Simulation summary

r2SCAN meta-GGA predicts that the 30° Shockley partial dislocation on the basal plane in AlN (P6_3mc, hexagonal) (Burgers vector 1/3⟨1-100⟩, line along ⟨11-20⟩, glide plane (0001), core structure: Al core: glide set, with its core atoms paired along the line; N core: glide set, unreconstructed, dipole array with cores 14 Å apart) (remark: not checked against measurements; the cell has little or no gap, so it may not be converged) has an E_c at r_0 = b, Al/N core average of 0.523 eV/Å and an average line energy of the Al- and N-terminated dislocation cores, sum of core, elastic strain and fault terms of 1.004 eV/Å.